Simulation summary

| formula | space group | case | functional | remark | surface energy σ [J/m²] |
|---|---|---|---|---|---|
| orthorhombic Pt1 Rh2 V1 (100) surface | Ama2, orthorhombic | slab thickness = 4.3 Å | DFT-PBEsol | - | 2.39 |
| tetragonal Mo4 V3 (100) surface | I4/mmm, tetragonal | slab thickness = 6.1 Å | r2SCAN+SOC | doubtful: it includes the strain energy of another functional's geometry | 3.38 |
| orthorhombic ordered RbAuSe0.5Te0.5 (010) surface | Amm2, orthorhombic | slab thickness = 14.0 Å | HSEsol | doubtful: it includes the strain energy of another functional's geometry | 0.15 |
| orthorhombic In1 Mg1 Ni1 (100) surface | Pnma, orthorhombic | slab thickness = 4.3 Å | DFT-r2SCAN | - | 1.07 |
| monoclinic Au3 Ge2 Sn2 (110) surface | C2/m, monoclinic | slab thickness = 11.3 Å | r2SCAN+SOC | doubtful: it includes the strain energy of another functional's geometry | 0.55 |
| tetragonal Al1 Mo1 (100) surface | P4/nmm, tetragonal | slab thickness = 9.6 Å | DFT-HSE06 | doubtful: it includes the strain energy of another functional's geometry | 2.77 |
| rhombohedral ordered In0.2Al0.8P0.6Sb0.4 (11-20) surface | R3m, rhombohedral | slab thickness = 8.2 Å | DFT-r2SCAN | - | 0.64 |
| monoclinic O1 Sr1 Y1 (001) surface | C2/m, monoclinic | slab thickness = 7.8 Å | HISS | doubtful: it includes the strain energy of another functional's geometry | 0.63 |
| monoclinic Bi2 O2 Se3 Sr2 (010) surface | C2/m, monoclinic | slab thickness = 4.1 Å | rev-vdW-DF2 | doubtful: it includes the strain energy of another functional's geometry | 0.53 |
| orthorhombic Ba1 Mg1 O2 (001) surface | Pnma, orthorhombic | slab thickness = 18.0 Å | DFT-r2SCAN | - | 0.91 |
| tetragonal La1 Pd4 Sn2 (101) surface | I4/mcm, tetragonal | slab thickness = 8.8 Å | DFT-HSE06 | doubtful: it includes the strain energy of another functional's geometry | 1.19 |
| Hf2NbC3 | P-3m1 | (10-10) surface, 8.4 Å film | DFT-PBEsol | - | 3.83 |